Computed values

[DFT (LDA)] tetragonal (P42/nmc) Hf0.5Zr0.5O2 with uncompensated vacancies on 3.12% of the O sites, clamped to the polar phase's (111) plane at 0% biaxial strain, in its own lowest orientation, one quasi-random Hf16Zr16O62 cell (remark: not checked against measurements): shortest edge of the pseudocubic cell = 5.012 Å, middle edge of the pseudocubic cell = 5.012 Å, longest edge of the pseudocubic cell = 5.113 Å
[r2SCAN+rVV10] Ti-substituted HfO2 (monoclinic, P21/c) with a Ti cation fraction of 25%, stress-free, one quasi-random Hf24Ti8O64 cell (remark: not checked against measurements): shortest edge of the pseudocubic cell = 5.018 Å, middle edge of the pseudocubic cell = 5.110 Å, longest edge of the pseudocubic cell = 5.223 Å
[DFT-r2SCAN] non-polar orthorhombic (Pbcn) HfO2 with Y on 6.25% of the cation sites, compensating vacancies on 1.56% of the O sites and uncompensated vacancies on 1.56% of the O sites, stress-free, one quasi-random Hf30Y2O62 cell (remark: not checked against measurements; an electronic state is unsure): shortest edge of the pseudocubic cell = 4.935 Å, middle edge of the pseudocubic cell = 5.229 Å, longest edge of the pseudocubic cell = 5.729 Å
[DFT-r2SCAN] tetragonal (P42/nmc) ZrO2 with Ba on 6.25% of the cation sites and compensating vacancies on 3.12% of the O sites, clamped to the polar phase's (111) plane at -2% biaxial strain, in its own lowest orientation, one quasi-random Zr30Ba2O62 cell (remark: not checked against measurements; the tetragonal cell is distorted, and is tetragonal only on average): shortest edge of the pseudocubic cell = 5.121 Å, middle edge of the pseudocubic cell = 5.162 Å, longest edge of the pseudocubic cell = 5.230 Å
[DFT (LDA)] monoclinic Hf0.5Zr0.5O2 (P21/c) alloyed with Sc and Ta at 12.5% and 12.5% of the metal sites, respectively, stress-free, one quasi-random Hf12Zr12Sc4Ta4O64 cell (remark: not checked against measurements): shortest edge of the pseudocubic cell = 5.037 Å, middle edge of the pseudocubic cell = 5.136 Å, longest edge of the pseudocubic cell = 5.199 Å
[DFT-HSE06] monoclinic Hf0.5Zr0.5O2 (P21/c) alloyed with Ga and Ta at 6.25% and 6.25% of the metal sites, respectively, stress-free, one quasi-random Hf14Zr14Ga2Ta2O64 cell (remark: not checked against measurements): shortest edge of the pseudocubic cell = 5.114 Å, middle edge of the pseudocubic cell = 5.143 Å, longest edge of the pseudocubic cell = 5.315 Å
[DFT-r2SCAN] Ge-substituted Hf0.5Zr0.5O2 (monoclinic, P21/c) with a Ge cation fraction of 3.12%, stress-free, one quasi-random Zr16Hf15GeO64 cell (remark: not checked against measurements): shortest edge of the pseudocubic cell = 5.126 Å, middle edge of the pseudocubic cell = 5.177 Å, longest edge of the pseudocubic cell = 5.330 Å
[DFT-r2SCAN] antipolar orthorhombic (Pbca) HfO2 with La on 6.25% of the cation sites and W on 3.12% of the cation sites, stress-free, one quasi-random Hf29La2WO64 cell (remark: not checked against measurements): shortest edge of the pseudocubic cell = 5.048 Å, middle edge of the pseudocubic cell = 5.101 Å, longest edge of the pseudocubic cell = 5.255 Å
[r2SCAN+rVV10] tetragonal (P42/nmc) ZrO2 with Lu on 6.25% of the cation sites and Ta on 6.25% of the cation sites, stress-free, one quasi-random Zr28Lu2Ta2O64 cell (remark: not checked against measurements): shortest edge of the pseudocubic cell = 5.083 Å, middle edge of the pseudocubic cell = 5.091 Å, longest edge of the pseudocubic cell = 5.202 Å
[DFT (LDA)] P42/nmc-phase ZrO2 whose cation sites are 12.5% Y and whose O sites are 3.12% vacant, the vacancies compensating the dopant, clamped to the polar phase's (111) plane at +2% biaxial strain, in its own lowest orientation, one quasi-random Zr28Y4O62 cell (remark: not checked against measurements; the tetragonal cell is distorted, and is tetragonal only on average): shortest edge of the pseudocubic cell = 5.116 Å, middle edge of the pseudocubic cell = 5.122 Å, longest edge of the pseudocubic cell = 5.143 Å
[DFT-PBEsol] monoclinic ZrO2 (P21/c) alloyed with Sc and Ta at 12.5% and 12.5% of the metal sites, respectively, stress-free, one quasi-random Zr24Sc4Ta4O64 cell (remark: not checked against measurements): shortest edge of the pseudocubic cell = 5.095 Å, middle edge of the pseudocubic cell = 5.181 Å, longest edge of the pseudocubic cell = 5.266 Å
[DFT (LDA)] P42/nmc-phase ZrO2 whose cation sites are 6.25% Ga and whose O sites are 1.56% vacant, the vacancies compensating the dopant, clamped to the polar phase's (001) plane at -3% biaxial strain, in its own lowest orientation, one quasi-random Zr30Ga2O63 cell (remark: not checked against measurements): shortest edge of the pseudocubic cell = 4.857 Å, middle edge of the pseudocubic cell = 5.041 Å, longest edge of the pseudocubic cell = 5.155 Å
[DFT-PBEsol] Hf0.5Zr0.5O2:Nb,N (Pbcn, Nb cation fraction 6.25%, N anion fraction 3.12%), stress-free, one quasi-random Hf15Zr15Nb2O62N2 cell (remark: not checked against measurements): shortest edge of the pseudocubic cell = 4.937 Å, middle edge of the pseudocubic cell = 5.187 Å, longest edge of the pseudocubic cell = 5.694 Å
[r2SCAN+rVV10] polar orthorhombic (Pca21) Hf0.5Zr0.5O2 with Ce on 6.25% of the cation sites, clamped to the polar phase's (111) plane at -1% biaxial strain, in its own lowest orientation, one quasi-random Hf15Zr15Ce2O64 cell (remark: not checked against measurements): shortest edge of the pseudocubic cell = 5.054 Å, middle edge of the pseudocubic cell = 5.080 Å, longest edge of the pseudocubic cell = 5.241 Å
[DFT (LDA)] polar orthorhombic (Pca21) HfO2 with Sr on 3.12% of the cation sites and compensating vacancies on 1.56% of the O sites, clamped to the polar phase's (111) plane at -2% biaxial strain, in its own lowest orientation, one quasi-random Hf31SrO63 cell (remark: not checked against measurements): shortest edge of the pseudocubic cell = 4.947 Å, middle edge of the pseudocubic cell = 4.986 Å, longest edge of the pseudocubic cell = 5.150 Å
[r2SCAN+rVV10] antipolar o-Hf0.5Zr0.5O2 (Pbca) with 6.25% La cation substitution compensated by 1.56% vacancies on the O sublattice, clamped to the polar phase's (001) plane at -1% biaxial strain, in its own lowest orientation, one quasi-random Hf15Zr15La2O63 cell (remark: not checked against measurements): shortest edge of the pseudocubic cell = 5.015 Å, middle edge of the pseudocubic cell = 5.134 Å, longest edge of the pseudocubic cell = 5.228 Å
[DFT-PBEsol] lanthanum and tantalum co-doped tetragonal-phase HfO2 (P42/nmc), at 12.5% and 12.5% of cation sites, respectively, stress-free, one quasi-random Hf24La4Ta4O64 cell (remark: not checked against measurements; the tetragonal cell is distorted, and is tetragonal only on average): shortest edge of the pseudocubic cell = 5.120 Å, middle edge of the pseudocubic cell = 5.135 Å, longest edge of the pseudocubic cell = 5.246 Å
[DFT-r2SCAN] non-polar orthorhombic HfO2 (space group Pbcn) co-doped with 6.25 cat.% Ca and 6.25 cat.% Mo, stress-free, one quasi-random Hf28Ca2Mo2O64 cell (remark: not checked against measurements): shortest edge of the pseudocubic cell = 4.911 Å, middle edge of the pseudocubic cell = 5.229 Å, longest edge of the pseudocubic cell = 5.759 Å
[DFT-r2SCAN] m-phase ZrO2 (P21/c), Sn dopant at 3.12% of cation sites, non-charge-compensated O vacancies at 1.56% of O sites, stress-free, one quasi-random Zr31SnO63 cell (remark: not checked against measurements): shortest edge of the pseudocubic cell = 5.139 Å, middle edge of the pseudocubic cell = 5.237 Å, longest edge of the pseudocubic cell = 5.324 Å
[DFT-r2SCAN] antipolar orthorhombic (Pbca) HfO2 with Al on 12.5% of the cation sites and compensating vacancies on 3.12% of the O sites, with the dopants filling adjacent cation planes in turn, normal to the polar phase's c axis, stress-free, Hf28Al4O62 cell (remark: not checked against measurements): shortest edge of the pseudocubic cell = 4.976 Å, middle edge of the pseudocubic cell = 5.018 Å, longest edge of the pseudocubic cell = 5.186 Å
[DFT (LDA)] Nb/N co-doped ZrO2 (antipolar o-phase, Pbca, 12.5% Nb on cation sites, 6.25% N on anion sites), stress-free, one quasi-random Zr28Nb4O60N4 cell (remark: not checked against measurements): shortest edge of the pseudocubic cell = 4.966 Å, middle edge of the pseudocubic cell = 5.022 Å, longest edge of the pseudocubic cell = 5.195 Å
[DFT (LDA)] Si:ZrO2 (monoclinic P21/c, 12.5% cation substitution, dopants clustered on adjacent sites), stress-free, Zr28Si4O64 cell (remark: not checked against measurements; the monoclinic phase is strongly distorted): shortest edge of the pseudocubic cell = 5.048 Å, middle edge of the pseudocubic cell = 5.061 Å, longest edge of the pseudocubic cell = 5.312 Å
[DFT-PBEsol] tetragonal (P42/nmc) Hf0.5Zr0.5O2 with Ga on 6.25% of the cation sites and F on 3.12% of the anion sites, stress-free, one quasi-random Hf15Zr15Ga2O62F2 cell (remark: not checked against measurements; the tetragonal cell is distorted, and is tetragonal only on average; the atoms moved further after the cell was relaxed, which leaves some stress): shortest edge of the pseudocubic cell = 5.056 Å, middle edge of the pseudocubic cell = 5.059 Å, longest edge of the pseudocubic cell = 5.192 Å
[DFT-HSE06] Hf0.5Zr0.5O2:Y,Ga (P21/c monoclinic), Y on 3.12% and Ga on 3.12% of cation sites, compensating vacancies on 1.56% of O sites, stress-free, one quasi-random Hf15Zr15YGaO63 cell (remark: not checked against measurements): shortest edge of the pseudocubic cell = 5.147 Å, middle edge of the pseudocubic cell = 5.181 Å, longest edge of the pseudocubic cell = 5.322 Å
[DFT-r2SCAN] tetragonal (P42/nmc) HfO2 doped with 6.25 at.% Si (cation basis), clamped to the polar phase's (001) plane at -3% biaxial strain, in its own lowest orientation, one quasi-random Hf30Si2O64 cell (remark: not checked against measurements; the tetragonal cell is distorted, and is tetragonal only on average): shortest edge of the pseudocubic cell = 4.847 Å, middle edge of the pseudocubic cell = 5.139 Å, longest edge of the pseudocubic cell = 5.291 Å
[DFT (LDA)] ZrO2:Y,Ga (P21/c monoclinic), Y on 3.12% and Ga on 3.12% of cation sites, compensating vacancies on 1.56% of O sites, stress-free, one quasi-random Zr30YGaO63 cell (remark: not checked against measurements): shortest edge of the pseudocubic cell = 5.095 Å, middle edge of the pseudocubic cell = 5.171 Å, longest edge of the pseudocubic cell = 5.251 Å
[DFT-PBEsol] tetragonal-phase Hf0.5Zr0.5O2 with space group P42/nmc, clamped to the polar phase's (011) plane at -3% biaxial strain, in its own lowest orientation, one quasi-random Hf16Zr16O64 cell (remark: not checked against measurements; the tetragonal cell is distorted, and is tetragonal only on average): shortest edge of the pseudocubic cell = 5.085 Å, middle edge of the pseudocubic cell = 5.133 Å, longest edge of the pseudocubic cell = 5.375 Å
[DFT-PBEsol] P42/nmc-phase ZrO2 whose cation sites are 6.25% Y and whose O sites are 1.56% vacant, the vacancies compensating the dopant, clamped to the polar phase's (111) plane at 0% biaxial strain, in its own lowest orientation, one quasi-random Zr30Y2O63 cell (remark: not checked against measurements): shortest edge of the pseudocubic cell = 5.082 Å, middle edge of the pseudocubic cell = 5.093 Å, longest edge of the pseudocubic cell = 5.181 Å
[DFT-PBEsol] tetragonal (P42/nmc) Hf0.25Zr0.75O2 doped with 6.25 at.% Ge (cation basis), stress-free, one quasi-random Zr23Hf7Ge2O64 cell (remark: not checked against measurements): shortest edge of the pseudocubic cell = 5.052 Å, middle edge of the pseudocubic cell = 5.059 Å, longest edge of the pseudocubic cell = 5.179 Å
[r2SCAN+rVV10] polar orthorhombic (Pca21) Hf0.5Zr0.5O2 with Mg on 3.12% of the cation sites and compensating vacancies on 1.56% of the O sites, clamped to the polar phase's (111) plane at 0% biaxial strain, in its own lowest orientation, one quasi-random Zr16Hf15MgO63 cell (remark: not checked against measurements): shortest edge of the pseudocubic cell = 5.046 Å, middle edge of the pseudocubic cell = 5.072 Å, longest edge of the pseudocubic cell = 5.242 Å
[DFT-PBEsol] P42/nmc-phase HfO2 whose cation sites are 6.25% Ca and whose O sites are 3.12% vacant, the vacancies compensating the dopant, clamped to the polar phase's (111) plane at 0% biaxial strain, in its own lowest orientation, one quasi-random Hf30Ca2O62 cell (remark: not checked against measurements; the tetragonal cell is distorted, and is tetragonal only on average): shortest edge of the pseudocubic cell = 5.090 Å, middle edge of the pseudocubic cell = 5.114 Å, longest edge of the pseudocubic cell = 5.144 Å
[r2SCAN+rVV10] P21/c monoclinic phase of ZrO2 with Ca dopants at 3.12% of cation sites and charge-neutralizing O vacancies at 1.56% of sites, clamped to the polar phase's (001) plane at -3% biaxial strain, in its own lowest orientation, one quasi-random Zr31CaO63 cell (remark: not checked against measurements): shortest edge of the pseudocubic cell = 4.913 Å, middle edge of the pseudocubic cell = 5.115 Å, longest edge of the pseudocubic cell = 5.418 Å